Calculations on a periodically ordered alloy containing 1 Al_Ga per 8 Ga lattice sites in gallium arsenide (GaAs) (space group F-43m) (neutral Ga7AlAs8 cell of symmetry F-43m) with r²SCAN (remark: good to about 1 Å³) yield a volume change per Al atom (from the pure host) of 0.2 Å³.